{"compound": "Co3Fe", "space_group": "Pm-3m", "system": "on the lattice of Pt3Fe", "method": "SevenNet-l3i5 (machine-learned potential)", "frequency of the lowest Γ-point optical mode (negative values denote imaginary frequencies) [cm⁻¹]": -26.70}
{"compound": "YPdCd", "space_group": "F-43m", "method": "DFT (PBE)", "frequency of the lowest Γ-point optical mode (negative values denote imaginary frequencies) [cm⁻¹]": 111.8}